ordered In$_{2}$Si$_{0.5}$Ge$_{0.5}$O in C2 / SevenNet-l3i5 (machine-learned potential) / energy of mixing from In2GeO and In2SiO in the I-42d structure: -0.234 meV/atom